Calculations on the aqueous cleavage of the Si-Sb bond of SiH2(OH)-SbH2 (a cluster model of antimony-doped silicon) by HF (3 further explicit waters, etchant at 1 mol/L, associative path) with r²SCAN-D4/SMD//B3LYP-D4 (remark: this method missed its lab check) yield a Gibbs free energy of activation ΔG‡ at 25 °C for the greatest climb from the reactants or any previously reached minimum of 49.3 kJ/mol and a base-10 logarithm of the per-bond Eyring rate in s⁻¹ at 25 °C and an etchant concentration of 1 mol L⁻¹ of 4.2.
With PBE0-D3(BJ)/SMD//B3LYP-D4, we obtain for the aqueous cleavage of the Si-O bond of SiF3-OSiH3 (a cluster model of SiO2) by HF with HCl (3 further explicit waters, etchant at 1 mol/L, its parts already together, an alternative to the lowest path found, associative path) (remark: this method missed its lab check) a Gibbs free energy of activation ΔG‡ at 25 °C for the greatest climb from the reactants or any previously reached minimum of 55.2 kJ/mol.
With ωB97M-V/C-PCM//B3LYP-D4, we obtain for the splitting of Ge(OH)3-OSi(OH)3 (model cluster for the oxide of SiGe) at its Ge–O bond by HF together with H3O⁺ in aqueous medium (3 further explicit waters, etchant at 1 mol/L, its parts already together, an alternative to the lowest path found, associative path) (remark: this method missed its lab check) a Gibbs free energy of activation ΔG‡ at 25 °C for the greatest climb from the reactants or any previously reached minimum of 39.3 kJ/mol.
Calculations on the aqueous cleavage of the Si-Si bond of SiH2(OH)-SiH2PH2 (a cluster model of phosphorus-doped silicon) by HF (3 further explicit waters, etchant at 1 mol/L, associative path) with LC-ωPBE-D3(BJ)/SMD//B3LYP-D4 (remark: this method missed its lab check) yield a Gibbs free energy of activation ΔG‡ at 25 °C for the greatest climb from the reactants or any previously reached minimum of 101.7 kJ/mol and a base-10 logarithm of the per-bond Eyring rate in s⁻¹ at 25 °C and an etchant concentration of 1 mol L⁻¹ of -5.0.
Calculations on the splitting of PH(O)(OCH2CH3)-OCH2CH3 at its P-O bond by OH⁻ dissolved in water (3 further explicit waters, etchant at 1 mol/L, associative path) with LC-ωPBE-D3(BJ)/SMD//B3LYP-D4 (remark: this method missed its lab check) yield a Gibbs free energy of activation ΔG‡ at 25 °C for the greatest climb from the reactants or any previously reached minimum of 73.6 kJ/mol and a base-10 logarithm of the per-bond Eyring rate in s⁻¹ at 25 °C and an etchant concentration of 1 mol L⁻¹ of -0.1.
Calculations on the aqueous-phase hydrolysis of the B-O linkage by H3O⁺ in the B(OH)2-OB(OH)2 cluster representing B2O3 (3 further explicit waters, etchant at 1 mol/L, associative path) with ωB97M-V/SMD//B3LYP-D4 (remark: this method missed its lab check; probably too high, as the hydronium must stay beside the bond) yield a Gibbs free energy of activation ΔG‡ at 25 °C for the greatest climb from the reactants or any previously reached minimum of 62.3 kJ/mol, a base-10 logarithm of the per-bond Eyring rate in s⁻¹ at 25 °C and an etchant concentration of 1 mol L⁻¹ of 1.9 and a log_10 of the per-bond second-order Eyring rate constant (M⁻¹ s⁻¹) at 25 °C in the dilute limit of 1.9.
With ωB97M-V/SMD//B3LYP-D4, we obtain for the aqueous reaction of water with the SiO2 model cluster SiF3-OSiH3 that breaks the Si–O bond (3 further explicit waters, in pure water, an alternative to the lowest path found, associative path) (remark: this method missed its lab check) a Gibbs free energy of activation ΔG‡ at 25 °C for the greatest climb from the reactants or any previously reached minimum of 30.5 kJ/mol.
Calculations on the aqueous cleavage of the Si-O bond of Si(C2H5)(OH)2-OSiH3 (a cluster model of a low-k film or a silane's monolayer) by water (helped by H3PO4) (3 further explicit waters, etchant at 1 mol/L, an alternative to the lowest path found, associative path) with LC-ωPBE-D3(BJ)/SMD//B3LYP-D4 (remark: this method missed its lab check) yield a Gibbs free energy of activation ΔG‡ at 25 °C for the greatest climb from the reactants or any previously reached minimum of 99.3 kJ/mol.
With PBE0-D3(BJ)/SMD//B3LYP-D4, we obtain for the aqueous cleavage of the Si-N bond of SiF3-NHSiH3 (a cluster model of silicon nitride) by acetic acid (3 further explicit waters, etchant at 1 mol/L, an alternative to the lowest path found, associative path) (remark: this method missed its lab check; rough, as a constrained structure stands in for a saddle; ωB97M-V's Si-N barriers are far below those from measured etch rates) a Gibbs free energy of activation ΔG‡ at 25 °C for the greatest climb from the reactants or any previously reached minimum of 45.8 kJ/mol.
Calculations on HF2⁻-induced gallium–nitrogen bond scission in [Ga(OH)3–NH2]⁻(aq) (a molecular model of GaN under basic conditions) (3 further explicit waters, etchant at 1 mol/L, a path on which the metal first binds the new group) with ωB97M-V/SMD//B3LYP-D4 (remark: this method missed its lab check; continuum solvation is poor at so high a charge; the metal has fewer neighbors than in many solids, so may react far more easily than its film; the metal may hold too few waters; ωB97M-V's barriers on metals are below measured ones) yield a Gibbs free energy of activation ΔG‡ at 25 °C for the greatest climb from the reactants or any previously reached minimum of 15.9 kJ/mol and a base-10 logarithm of the per-bond Eyring rate in s⁻¹ at 25 °C and an etchant concentration of 1 mol L⁻¹ of 10.0.
Calculations on the aqueous cleavage of the Si-Si bond of Si(OH)3-SiH3 (a cluster model of silicon) by water (helped by F⁻) (3 further explicit waters, etchant at 1 mol/L, an alternative to the lowest path found, associative path) with ωB97M-V/SMD//B3LYP-D4 (remark: this method missed its lab check) yield a Gibbs free energy of activation ΔG‡ at 25 °C for the greatest climb from the reactants or any previously reached minimum of 76.5 kJ/mol.
With LC-ωPBE-D3(BJ)/SMD//B3LYP-D4, we obtain for Ti-N bond breaking by aqueous H2SO4 etchant on surface-oxidized Ti nitride (surface cluster model Ti(OH)3-NHTi(OH)3) (3 further explicit waters, etchant at 1 mol/L, its parts already together, a second alternative to the lowest path found, a path on which the metal first binds the new group) (remark: this method missed its lab check; the metal has fewer neighbors than in many solids, so may react far more easily than its film; the metal may hold too few waters; ωB97M-V's barriers on metals are below measured ones; forms with a further bridge, which can be much lower, were left out) a Gibbs free energy of activation ΔG‡ at 25 °C for the greatest climb from the reactants or any previously reached minimum of 51.7 kJ/mol.
Calculations on the aqueous cleavage of the B-O bond of B(OH)2-OSi(OH)3 (a cluster model of borosilicate glass) by HF (3 further explicit waters, etchant at 1 mol/L, an alternative to the lowest path found, associative path) with DLPNO-CCSD(T)/CBS//B3LYP-D4 plus ωB97M-V/SMD solvation (remark: this method missed its lab check) yield a Gibbs free energy of activation ΔG‡ at 25 °C for the greatest climb from the reactants or any previously reached minimum of 60.1 kJ/mol.
Calculations on water-induced Si–Si bond scission in the Si(OH)3-SiH3 cluster model of silicon in aqueous solution (3 further explicit waters, in pure water, an alternative to the lowest path found, associative path) with LC-ωPBE-D3(BJ)/SMD//B3LYP-D4 (remark: this method missed its lab check) yield a Gibbs free energy of activation ΔG‡ at 25 °C for the greatest climb from the reactants or any previously reached minimum of 117.0 kJ/mol.
With ωB97M-V/C-PCM//B3LYP-D4, we obtain for the aqueous Si(OH)3-SnH3 + F⁻ reaction (Si–Sn cleavage, SiGeSn cluster model) (3 further explicit waters, etchant at 1 mol/L, associative path) (remark: this method missed its lab check) a Gibbs free energy of activation ΔG‡ at 25 °C for the greatest climb from the reactants or any previously reached minimum of 42.1 kJ/mol and a base-10 logarithm of the per-bond Eyring rate in s⁻¹ at 25 °C and an etchant concentration of 1 mol L⁻¹ of 5.4.
With LC-ωPBE-D3(BJ)/SMD//B3LYP-D4, we obtain for the Si-Si bond-breaking attack of H2F3⁻(aq) on the Si(SiH3)F2-SiH3 cluster model of silicon (3 further explicit waters, etchant at 1 mol/L, an alternative to the lowest path found, associative path) (remark: this method missed its lab check; rough, as a constrained structure stands in for a saddle) a Gibbs free energy of activation ΔG‡ at 25 °C for the greatest climb from the reactants or any previously reached minimum of 90.1 kJ/mol.
With LC-ωPBE-D3(BJ)/SMD//B3LYP-D4, we obtain for Ga–O bond cleavage in Ga(OH)F(H2O)-OGa(OH)2(H2O) (a cluster model of Ga2O3) by H3PO4 in aqueous solution (3 further explicit waters, etchant at 1 mol/L, an alternative to the lowest path found, a path on which the metal first binds the new group) (remark: this method missed its lab check; the metal has fewer neighbors than in many solids, so may react far more easily than its film; the metal may hold too few waters; ωB97M-V's barriers on metals are below measured ones; forms with a further bridge, which can be much lower, were left out) a Gibbs free energy of activation ΔG‡ at 25 °C for the greatest climb from the reactants or any previously reached minimum of 46.4 kJ/mol.
Calculations on aqueous-phase Ge–H bond breaking by the OH⁻ ion in Ge(GeH3)3-H (a molecular model of germanium) (3 further explicit waters, etchant at 1 mol/L, an alternative to the lowest path found, direct path with no adduct) with ωB97M-V/SMD//B3LYP-D4 (remark: this method missed its lab check; ωB97M-V's barriers for Ge and SiGe are far above those from measured etch rates) yield a Gibbs free energy of activation ΔG‡ at 25 °C for the greatest climb from the reactants or any previously reached minimum of 131.7 kJ/mol.
With r²SCAN-D4/SMD//B3LYP-D4, we obtain for the aqueous cleavage of the Si-O bond of Si(CH2Cl)(OH)2-OSiH3 (a cluster model of a low-k film or a silane's monolayer) by HF with H3O⁺ (3 further explicit waters, etchant at 1 mol/L, its parts already together, associative path) (remark: this method missed its lab check) a Gibbs free energy of activation ΔG‡ at 25 °C for the greatest climb from the reactants or any previously reached minimum of 64.7 kJ/mol and a log10 of the reaction rate per bond in 1/s from the Eyring equation at 25 °C with the preassociated etchant complex at 1 M of 1.5.
With LC-ωPBE-D3(BJ)/SMD//B3LYP-D4, we obtain for the cleavage of the Si–C bond in Si(OH)3-C(SiH3)3 (model cluster for SiC or SiCO) by aqueous HF2⁻ (3 further explicit waters, etchant at 1 mol/L, an alternative to the lowest path found, associative path) (remark: this method missed its lab check) a Gibbs free energy of activation ΔG‡ at 25 °C for the greatest climb from the reactants or any previously reached minimum of 103.0 kJ/mol.
With PBE0-D3(BJ)/SMD//B3LYP-D4, we obtain for Si-N bond breaking by OH⁻(aq) in SiCN modeled as a Si(NH2)3-N(CH3)2 cluster (3 further explicit waters, etchant at 1 mol/L, associative path) (remark: this method missed its lab check; ωB97M-V's Si-N barriers are far below those from measured etch rates) a Gibbs free energy of activation ΔG‡ at 25 °C for the greatest climb from the reactants or any previously reached minimum of 69.9 kJ/mol and a base-10 logarithm of the per-bond Eyring rate in s⁻¹ at 25 °C and an etchant concentration of 1 mol L⁻¹ of 0.5.
Calculations on the aqueous-phase peracetic acid oxidation of the Ge-Si bond in a GeH3-SiH3 cluster representing SiGe (3 further explicit waters, etchant at 1 mol/L, one-step oxidation) with r²SCAN-D4/SMD//B3LYP-D4 (remark: this method missed its lab check; ωB97M-V's barriers for Ge and SiGe are far above those from measured etch rates) yield a Gibbs free energy of activation ΔG‡ at 25 °C for the greatest climb from the reactants or any previously reached minimum of 72.4 kJ/mol and a base-10 logarithm of the per-bond Eyring rate in s⁻¹ at 25 °C and an etchant concentration of 1 mol L⁻¹ of 0.1.
With PBE0-D3(BJ)/SMD//B3LYP-D4, we obtain for the aqueous cleavage of the Si-N bond of Si(NH2)2F-NHSiH3 (a cluster model of silicon nitride) by water (helped by H2PO4⁻) (3 further explicit waters, etchant at 1 mol/L, associative path) (remark: this method missed its lab check; ωB97M-V's Si-N barriers are far below those from measured etch rates) a Gibbs free energy of activation ΔG‡ at 25 °C for the greatest climb from the reactants or any previously reached minimum of 34.2 kJ/mol and a base-10 logarithm of the per-bond Eyring rate in s⁻¹ at 25 °C and an etchant concentration of 1 mol L⁻¹ of 6.8.
Calculations on Si–C bond cleavage by aqueous F⁻ in the low-k organosilicate cluster model SiF3-CH3 (4 further explicit waters, etchant at 1 mol/L, an alternative to the lowest path found, associative path) with ωB97M-V/SMD//B3LYP-D4 (remark: this method missed its lab check; a structure keeps a stray imaginary mode) yield a Gibbs free energy of activation ΔG‡ at 25 °C for the greatest climb from the reactants or any previously reached minimum of 138.3 kJ/mol.
With LC-ωPBE-D3(BJ)/SMD//B3LYP-D4, we obtain for Si–C bond cleavage by aqueous HF2⁻ in the low-k organosilicate cluster model SiF3-CH3 (1 further explicit water, etchant at 1 mol/L, an alternative to the lowest path found, associative path) (remark: this method missed its lab check; with so few waters the separated reactants lie too high, so the etchant seems too reactive) a Gibbs free energy of activation ΔG‡ at 25 °C for the greatest climb from the reactants or any previously reached minimum of 133.1 kJ/mol.
With r²SCAN-D4/SMD//B3LYP-D4, we obtain for the aqueous cleavage of the Ge-Ge bond of Ge(GeH3)(OH)2-GeH3 (a cluster model of germanium) by acid hydrolysis with H3O⁺ (3 further explicit waters, etchant at 1 mol/L, an alternative to the lowest path found, associative path) (remark: this method missed its lab check; probably too high, as the hydronium must stay beside the bond; ωB97M-V's barriers for Ge and SiGe are far above those from measured etch rates) a Gibbs free energy of activation ΔG‡ at 25 °C for the greatest climb from the reactants or any previously reached minimum of 166.7 kJ/mol.
With LC-ωPBE-D3(BJ)/SMD//B3LYP-D4, we obtain for Ge–O bond cleavage in Ge(OH)3-OGe(OH)3 (a cluster model of GeO2) by HCl in aqueous solution (3 further explicit waters, etchant at 1 mol/L, its parts already together, associative path) (remark: this method missed its lab check) a Gibbs free energy of activation ΔG‡ at 25 °C for the greatest climb from the reactants or any previously reached minimum of 28.5 kJ/mol and a log10 of the reaction rate per bond in 1/s from the Eyring equation at 25 °C with the preassociated etchant complex at 1 M of 7.8.
Calculations on Si–O bond cleavage in Si(OH)3-OSiF3 (a cluster model of SiO2) by H3PO4 in aqueous solution (3 further explicit waters, etchant at 1 mol/L, an alternative to the lowest path found, associative path) with ωB97M-V/SMD//B3LYP-D4 (remark: this method missed its lab check) yield a Gibbs free energy of activation ΔG‡ at 25 °C for the greatest climb from the reactants or any previously reached minimum of 75.8 kJ/mol.
Calculations on the aqueous cleavage of the Ge-N bond of Ge(OH)3-NHGeH3 (a cluster model of germanium oxynitride) by F⁻ (3 further explicit waters, etchant at 1 mol/L, associative path) with PBE0-D3(BJ)/SMD//B3LYP-D4 (remark: this method missed its lab check) yield a Gibbs free energy of activation ΔG‡ at 25 °C for the greatest climb from the reactants or any previously reached minimum of 44.8 kJ/mol and a base-10 logarithm of the per-bond Eyring rate in s⁻¹ at 25 °C and an etchant concentration of 1 mol L⁻¹ of 4.9.
Calculations on Ge–Ge bond rupture on H₂O attack in aqueous medium (germanium represented by the cluster GeF3–GeH3) (3 further explicit waters, in pure water, a second alternative to the lowest path found, associative path) with ωB97M-V/SMD//B3LYP-D4 (remark: this method missed its lab check; rough, as a constrained structure stands in for a saddle; ωB97M-V's barriers for Ge and SiGe are far above those from measured etch rates) yield a Gibbs free energy of activation ΔG‡ at 25 °C for the greatest climb from the reactants or any previously reached minimum of 201.0 kJ/mol.
Calculations on aqueous-phase Ge–H bond breaking by the HF2⁻ ion in GeH(GeH3)F-H (a molecular model of germanium) (3 further explicit waters, etchant at 1 mol/L, an alternative to the lowest path found, associative path) with PBE0-D3(BJ)/SMD//B3LYP-D4 (remark: this method missed its lab check; rough, as a constrained structure stands in for a saddle; ωB97M-V's barriers for Ge and SiGe are far above those from measured etch rates) yield a Gibbs free energy of activation ΔG‡ at 25 °C for the greatest climb from the reactants or any previously reached minimum of 122.8 kJ/mol.
Calculations on the aqueous oxidation of the Si-C bond of Si(OH)3-CH3 (a cluster model of a low-k organosilicate) by peracetic acid (3 further explicit waters, etchant at 1 mol/L, an alternative to the lowest path found, multistep oxidation) with r²SCAN-D4/SMD//B3LYP-D4 (remark: this method missed its lab check; a structure keeps a stray imaginary mode) yield a Gibbs free energy of activation ΔG‡ at 25 °C for the greatest climb from the reactants or any previously reached minimum of 108.2 kJ/mol.